| Compound | Symmetry | Functional | Result |
|---|---|---|---|
| orthorhombic Al4GaP5 | Imm2 | GFN1-xTB (tight binding) | lowest optical phonon at the zone centre (negative if imaginary) 81.98 cm⁻¹ |
| trigonal Al2NbHf3 | P-3m1 | MACE-MPA-0 (machine-learned potential) | formation energy -0.28 eV per atom |